{"formula": "BTeTi2", "sg": "R-3m, #166", "xc": "DFT-PBEsol", "intrinsic resistivity at 300 K [μΩ cm]": 35.8}
{"formula": "Hf2N5TaW2", "sg": "P3m1, #156", "xc": "DFT-r2SCAN", "intrinsic resistivity at 300 K [μΩ cm]": 50.6}
{"formula": "TaNb2Au3", "sg": "P4/mmm", "case": "on the lattice of TaNb2Rh3", "xc": "DFT-PBEsol", "intrinsic resistivity at 300 K [μΩ cm]": 9.3}
{"formula": "CuTaZn2", "sg": "P4/mmm, #123", "xc": "DFT-PBEsol", "intrinsic resistivity at 300 K [μΩ cm]": 9.1}
{"formula": "Mo2NbP4Ta", "sg": "Pmm2, #25", "xc": "DFT-r2SCAN", "intrinsic resistivity at 300 K [μΩ cm]": 17.2}
{"formula": "AuCa2Cu", "sg": "Amm2, #38", "xc": "DFT-PBEsol", "intrinsic resistivity at 300 K [μΩ cm]": 11.6}
{"formula": "BaSiSnSrZn2", "sg": "P3m1, #156", "xc": "DFT-r2SCAN", "remark": "doubtful", "intrinsic resistivity at 300 K [μΩ cm]": 74.5}
{"formula": "Al2CNSc6", "sg": "Fm-3m, #225", "case": "under uniaxial strain of -1.2% in the [111] direction", "xc": "DFT-r2SCAN", "intrinsic resistivity at 300 K [μΩ cm]": 21.6}
{"formula": "Mo3Nb2W", "sg": "Cmmm, #65", "xc": "DFT-PBEsol", "intrinsic resistivity at 300 K [μΩ cm]": 5.4}
{"formula": "NbTa2W3", "sg": "P4/mmm, #123", "xc": "DFT-PBEsol", "intrinsic resistivity at 300 K [μΩ cm]": 5.4}
{"formula": "CSnTiZr", "sg": "P6_3mc, #186", "case": "keeping the ScZrSnC lattice", "xc": "DFT-PBEsol", "intrinsic resistivity at 300 K [μΩ cm]": 22.7}
{"formula": "NiSiZr", "sg": "I4/mmm, #139", "xc": "DFT-PBEsol", "intrinsic resistivity at 300 K [μΩ cm]": 21.6}
{"formula": "ZrVB4", "sg": "P6/mmm", "case": "2 + 2 superlattice", "xc": "DFT-r2SCAN", "intrinsic resistivity at 300 K [μΩ cm]": 13.0}
{"formula": "AuGe2LaPd", "sg": "I-4m2, #119", "xc": "DFT-r2SCAN", "intrinsic resistivity at 300 K [μΩ cm]": 20.8}
{"formula": "AuBaSi3", "sg": "I4mm, #107", "xc": "DFT-PBEsol", "intrinsic resistivity at 300 K [μΩ cm]": 16.0}
{"formula": "W2IrPt", "sg": "I4/mmm", "xc": "DFT-r2SCAN", "intrinsic resistivity at 300 K [μΩ cm]": 16.4}
{"formula": "InNTi2 MAX phase", "xc": "DFT-PBEsol", "intrinsic resistivity at 300 K [μΩ cm]": 31.9}
{"formula": "Si2Zr", "sg": "P6_422, #181", "case": "keeping the TaSi2 lattice", "experimental value": "unstrained Si2Zr (phase not stated): resistivity 35 μΩ cm (single crystal, high-purity bulk)", "xc": "DFT-r2SCAN", "intrinsic resistivity at 300 K [μΩ cm]": 23.3}
{"formula": "Al3CuPtRu", "sg": "Amm2, #38", "xc": "DFT-PBEsol", "intrinsic resistivity at 300 K [μΩ cm]": 32.9}
{"formula": "TiSe", "sg": "Pm-3m", "xc": "DFT-r2SCAN", "intrinsic resistivity at 300 K [μΩ cm]": 35.7}
{"formula": "AgLiMg2", "sg": "Fm-3m, #225", "case": "keeping the Mg2PtAg lattice", "xc": "DFT-PBEsol", "intrinsic resistivity at 300 K [μΩ cm]": 3.9}
{"formula": "PtY3Zn2", "sg": "P-3m1, #164", "xc": "DFT-r2SCAN", "intrinsic resistivity at 300 K [μΩ cm]": 40.7}
{"formula": "Hf5Sc", "sg": "P-62m, #189", "xc": "DFT-PBEsol", "intrinsic resistivity at 300 K [μΩ cm]": 37.6}
{"formula": "InNi4Sc", "sg": "F-43m, #216", "xc": "DFT-r2SCAN", "intrinsic resistivity at 300 K [μΩ cm]": 23.6}
{"formula": "ZrTi2Si6", "sg": "C222", "xc": "DFT-PBEsol", "intrinsic resistivity at 300 K [μΩ cm]": 17.0}
{"formula": "AgHfInPd", "sg": "F-43m, #216", "xc": "DFT-r2SCAN", "intrinsic resistivity at 300 K [μΩ cm]": 28.3}
{"formula": "CGaNbZr", "sg": "P-6m2, #187", "xc": "DFT-PBEsol", "intrinsic resistivity at 300 K [μΩ cm]": 45.2}
{"formula": "YHfP2", "sg": "R-3m", "xc": "DFT-PBEsol", "intrinsic resistivity at 300 K [μΩ cm]": 17.8}
{"formula": "AlHf2Ti", "sg": "P4/mmm, #123", "xc": "DFT-PBEsol", "intrinsic resistivity at 300 K [μΩ cm]": 38.7}
{"formula": "Ge2Si4Ti2V", "sg": "C222, #21", "xc": "DFT-PBEsol", "intrinsic resistivity at 300 K [μΩ cm]": 15.0}
{"formula": "C2Lu4SSe", "sg": "P-6m2, #187", "case": "keeping the Sc4C2SSe lattice", "xc": "DFT-r2SCAN", "remark": "doubtful", "intrinsic resistivity at 300 K [μΩ cm]": 44.7}
{"formula": "TaTiGe2Si2", "sg": "C2/m", "xc": "DFT-PBEsol", "intrinsic resistivity at 300 K [μΩ cm]": 18.5}